compound & space group & method & remark & electron band mass [m_0] \\
\hline
In$_3$GaTe$_2$Se$_2$ & #8 & MS0 & - & 0.14 \\
CuAgZnSiSTe3 & P1 & rMS-RPBEl & doubtful & 0.10 \\